Calculated properties

r2SCAN+rVV10 predicts that the reaction H(surface) + 1/2 Cl2(g) → Cl(surface) + 1/2 H2(g) on Cl-substituted H/4H-SiC(0001) (one H atop each outermost Si, 9.2 H per nm² replaced) (periodic surface cell, 0.98 nm² in area) (remark: this method missed its lab check on metals; a rebuilt layer, which a real surface needn't reach; on the hexagonally stacked one of this polytype's two terraces) has a mean energy change of the reaction on going from zero to this coverage of -1.65 eV.
RPBE//r2SCAN+rVV10 predicts that the reaction Cl(surface) + 1/2 F2(g) → F(surface) + 1/2 Cl2(g) on (2×1)-reconstructed Ge(100) with one Cl on every dimer atom after Cl→F exchange of 1.6 per nm² (periodic surface cell, 1.28 nm² in area) (remark: r2SCAN+rVV10 missed its lab check on metals) has a mean energy change of the reaction on going from zero to this coverage of -1.55 eV.